Calculated properties

Crystal	Space group	System	Method	Polarization-dependent reflectance difference (633 nm) [points]	Color coordinate difference a* − b*
cubic zinc aluminum oxide ZnAl5O8	F-43m	wavelength: 633, thickness: 10	DFT (PBEsol)	0	20.8